hydroxylated α-Al2O3(0001), with 15.3 bridging OH per nm², surface O atom (bonded to H and 2 Al, and to Ni of the adsorbate; donating 2 H bonds to O; level with the adsorbate-free surface's top heavy atom; one of 2 alike) beside the adsorbed product of the step O-H* + NiCp2 → O-Ni(C5H5)* + CpH, coverage 0.73 per nm²; HSE06 ΔSCF on r²SCAN+rVV10 geometries (remark: its lab check passed, but had no case like this; the product may have lower forms); O 1s BE (vs. E_vac of the adsorbate-free surface, one-point calibration to experiment): 535.50 eV; XPS chemical shift of O 1s from the substrate component: 1.34 eV
rocksalt magnesium oxide, boron at the magnesium position complexed with lithium at the magnesium position (B_Mg–Li_Mg), charge -1, spin 1/2, about Cs symmetry, nucleus: O with 6 Mg at 2.04 to 2.12 Å, 4.16 Å from the atom with the most spin, mean of 2 alike; DFT-HSE06; smallest-magnitude principal value of the ¹⁷O hyperfine tensor: -5.68 MHz; ¹⁷O A-tensor eigenvalue of intermediate magnitude: -5.70 MHz; ¹⁷O principal hyperfine coupling constant (largest in magnitude): -6.68 MHz; A_iso^core(¹⁷O): 0.07 MHz
reaction Al(Me-amd)I2* → Al(Me-amd)I* + I* on Al/Cu-terminated θ-CuAl2(101), Me-amd: N,N'-dimethylacetamidinate; optB88-vdW//rev-vdW-DF2 (remark: this method puts whole depositions too far uphill); ΔEr (each adsorbed species calculated separately): -0.08 eV
Dy(C5H5)2Cl (solid), chain structure, space group P212121, 4 formula units per primitive cell; r²SCAN-D4//rev-vdW-DF2 (remark: the same calculation in rev-vdW-DF2 missed its lab check on differences between like compounds; melting and decomposition are ignored; this method overstates metal-organics' vapor pressures, on average over tenfold; a very soft mode may overstate the entropy and pressure); log10 VP (Pa, 25 °C): -4.5; log10 VP (Pa, 175 °C): 2.9; log10 VP (Pa, 225 °C): 4.3; log10 VP (Pa, 275 °C): 5.5; T_sub at a vapor pressure of 1 Torr: 426 K
freestanding (111)-oriented monoclinic Hf0.5Zr0.5O2 (P21/c) thin film with a thickness of 6 cation layers, alternating Hf and Zr planes, bare slab, 1 Sr replacing Hf plus 1 O vacancy per 49 Å² in-plane cell, dopants in the topmost cation layer; r²SCAN+rVV10 (remark: not checked against measurements); mean bond-vector displacement upon doping in cation plane 1 from the face nearest the dopants: 0.51 angstrom; mean bond-vector displacement upon doping in cation plane 2 from the face nearest the dopants: 0.21 angstrom; mean bond-vector displacement upon doping in cation plane 3 from the face nearest the dopants: 0.04 angstrom; mean bond-vector displacement upon doping in cation plane 4 from the face nearest the dopants: 0.01 angstrom; mean bond-vector displacement upon doping in cation plane 5 from the face nearest the dopants: 0.00 angstrom; mean bond-vector displacement upon doping in cation plane 6 from the face nearest the dopants: 0.00 angstrom
O_i near the m-HfO2(001)/a-SiO2 interface, 6.3 Å into the monoclinic HfO2 from interface 1, bonded to 3 Hf + 1 O at charge +2, bonded to 3 Hf at charge -2; HISS (remark: one site in one model; the same calculation in HSE06 missed its lab check); height of the +2/0 charge-state transition level above the valence band maximum of monoclinic HfO2: 1.99 eV
NbAl3 in I4/mmm, Cd on Nb's site; DFT-r2SCAN (remark: not checked against measurements); heat of solution of cadmium (references: bulk Cd and bulk Nb): 3.75 eV
Ga-doped polar orthorhombic ZrO2 (Pca2₁) with Ga on 12.5% of cation sites and charge-compensating vacancies on 3.12% of O sites, lattice-matched to the polar phase's (001) plane under +2% biaxial strain, own minimum-energy orientation, cation disorder from a single Zr28Ga4O62 SQS; r²SCAN+rVV10 (remark: the best-oriented polar phase is strongly distorted); effective coordination number of gallium: 5.0; mean interatomic distance from Ga to its bonded neighbors: 1.959 angstrom; effective coordination number of zirconium: 6.2; mean interatomic distance from Zr to its bonded neighbors: 2.133 angstrom; effective coordination number of oxygen: 3.1; mean interatomic distance from O to its bonded neighbors: 2.109 angstrom
gaseous SnCl4(py), name: tetrachloro(pyridine)tin; G0W0@ωB97X-D3(BJ)//ωB97X-D3(BJ) (remark: not checked against measurements); ionisation energy of occupied level 20, counted from the highest, degenerate levels grouped: 24.6 eV; ionisation energy of occupied level 21, counted from the highest, degenerate levels grouped: 24.8 eV; ionisation energy of occupied level 22, counted from the highest, degenerate levels grouped: 25.3 eV; ionisation energy of occupied level 23, counted from the highest, degenerate levels grouped: 25.4 eV; ionisation energy of occupied level 24, counted from the highest, degenerate levels grouped: 26.4 eV; ionisation energy of occupied level 25, counted from the highest, degenerate levels grouped: 30.5 eV
amorphous In-Ga-Zn oxide (In:Ga:Zn = 3:1:2), In atom (neighbours O at 2.16, 2.18, 2.20, 2.20, 2.22 and 2.30 Å; nearest metal In at 3.18 Å; 5.02 Å from the defect) at an O vacancy with one H 3.6 Å away (charge 0; as H on metal; the missing O was bonded to 3 In and 1 Ga; the metals nearest to the vacant site are Zn at 1.7 Å, Ga at 1.8 Å, In at 2.5 Å, Zn at 2.9 Å and Zn at 3.5 Å); HSE06 on r²SCAN geometries (remark: not checked against measurements; a learned potential made the glass; this method's Ga and In couplings were 30 to 70% too small in two measured radicals; the isotropic part lacks core polarization; this form is never the stable one in HSE06); ¹¹⁵In Fermi contact hyperfine coupling: 161 MHz; smallest-magnitude eigenvalue of the In-115 hyperfine matrix: 156 MHz; ¹¹⁵In A-tensor principal value (middle by absolute value): 156 MHz; A_max(¹¹⁵In) (hyperfine principal value of largest magnitude): 171 MHz
zincblende zinc telluride, manganese at the zinc position (Mn_Zn); r²SCAN+rVV10; number of unpaired electrons (q = 0): 5; Mn site-projected magnetic moment inside the PAW augmentation sphere, defect charge 0: 4.34 μ_B
reaction of H3O⁺(aq) with the SiGe model cluster SiH(GeH3)(OH)-GeH3 that hydrolyzes the Si–Ge bond, 3 more waters included explicitly, 1 mol dm⁻³ etchant, proceeds directly with no adduct; B3LYP-D4/C-PCM (remark: this method missed its lab check; probably too high, as the hydronium must stay beside the bond; ωB97M-V's barriers for Ge and SiGe are far above those from measured etch rates); Gibbs energy change at 25 °C on going from the structure at the foot of the ωB97M-V barrier to the one at its top: 142.9 kJ mol⁻¹
zinc-blende ZnS in F-43m, Sc on Zn's site, net spin 0 μB at charge +1 and 1 μB at charge 0; DFT-HSE06; ΔQ in the one-dimensional configuration coordinate diagram (+1/0): 1.61 amu^½ Å; largest atomic displacement between the +1 and 0 charge states: 0.08 angstrom
alpha-quartz silica in P3_221, #154, magnesium at the silicon position complexed with interstitial lithium (Mg_Si–Li_i), charge -1, atom: Mg with 4 O at 1.86 to 1.95 Å, part of the defect; HSE06 ΔSCF on r²SCAN geometries (remark: such values missed their lab check, which had only other elements; the frozen core may make Mg's shifts 10 to 20% too large); Mg 2p XPS chemical shift vs. Mg on the Si site (q = -2): 1.39 eV
hexagonal gallium nitride, silver at the gallium position (Ag_Ga), charge 0, spin 1, about Cs symmetry, nucleus: Ga with 4 N at 1.92 to 1.95 Å, 3.85 Å from the atom with the most spin, mean of 2 alike; DFT-HSE06 (remark: the isotropic part lacks core polarization); A_iso(⁶⁹Ga): -10.1 MHz; ⁶⁹Ga anisotropic hyperfine parameter b (A∥ = a + 2b): 1.08 MHz
amorphous SnO2, one Ne atom, at one cell's lowest site, centred 2.7 Å from the nearest atom of the undisturbed glass, closest contact Ne to O 2.73 Å; rev-vdW-DF2 on r²SCAN+rVV10 geometries (remark: not checked against measurements; a learned potential made the glass); gas insertion energy E_ins (w.r.t. the free gas, negative for binding): -0.02 eV
interstitial H in amorphous In-Mg-O with an In/Mg atomic ratio of 5/1, q = -1, hydroxyl site: O coordinated by In (2.13 Å), In (2.14 Å), In (2.29 Å), next O 1.4 Å away from H; DFT-r2SCAN (remark: a learned potential made the glass; this method's wavenumbers just missed their lab check); calculated harmonic O-H stretch frequency: 2067 cm^-1; O-H bond length: 1.056 angstrom; net charge on H by Bader partitioning: 0.63 e
V_O + F near the Al2O3/In0.5Ga0.5As(001) interface with cation termination, 0.1 Å into the In0.5Ga0.5As from interface 1, its upper cation-terminated (001) face against Al2O3; DFT-r2SCAN (remark: one site in one model; shallow levels aren't counted; includes a wider rearrangement of the stack); stable charge from the valence band maximum to the conduction band minimum of In0.5Ga0.5As: 1 e
reaction TiCpCl3* → TiCl3* + (Cp)* on Al-terminated γ-TiAl(110) precovered with 19.0 Ti per nm², periodic surface cell of 1.37 square nanometres; RPBE//rev-vdW-DF2 (remark: the barrier may be far too high, as the path may not begin at the reactant's lowest pose; the surface itself rearranges; the layer rearranges into a lower form than its reference; the path may rise further; only an estimate, as no saddle converged); transition-state energy relative to the gas-phase reactant: -3.55 eV
monoclinic zirconium dioxide in P2_1/c, #14; DFT-HSE06; Zr–O distance (3rd to 5th nearest O atoms): 2.15 angstrom; Zr–O stretching force constant for the 3rd to 5th nearest O atoms: 3.3 eV/Å²
Zn at the coincidence-site interface formed by Ru(0001) and wurtzite-type AlN(000-1) with N termination, one impurity atom per 0.76 nm², near-coincidence match of 4:3 surface cells, in-plane rotation 30°, misfit accommodated by straining AlN 0.5% and 0.5%; DFT-PBEsol (remark: not checked against measurements; an idealized interface, with no sites tried inside the AlN); E_seg at the most favorable segregation site, relative to a substitutional site in bulk Ru (negative if bound): -0.85 eV
rocksalt MgO/ZnO (110) superlattice, 3 and 1 cation planes in turn, stress-free, space group Pmmm, pseudocubic axes a ≤ b, single domain at 0 K and fixed strain; DFT (LDA) (remark: not checked against measurements; r2SCAN+rVV10 misses the rise in permittivity seen in real (Be,Mg)O films); orientationally averaged static dielectric constant: 12.0; total (electronic + ionic) out-of-plane dielectric constant: 11.5; static k-value in the a direction: 12.0; b-axis static dielectric constant: 12.0; static εr along c: 11.8
subsurface F_i in Cu(110), areal fluorine concentration 1.8 nm⁻², lowest-energy configuration with the atom 2.15–4.3 Å below the surface; BEEF-vdW on rescaled rev-vdW-DF2 geometries (remark: the same calculation in rev-vdW-DF2 missed its lab check on pure metals; a whole plane shifted sideways, so it may depend on the slab's size; metastable, as a structure with a displaced host atom lies lower; reference state: has an imaginary mode, so a lower structure may lie near); ΔE vs. F(ads): 2.99 eV
gaseous Co(NMe2), name: (dimethylamido)cobalt; binary-encounter-Bethe (BEB) theory on Hartree-Fock orbitals with an ωB97M-V threshold (remark: not checked against measurements; its ionization threshold is unsure; a ground state's spin is unsure; spin-contaminated); electron impact energy at maximum σ_ion: 83 eV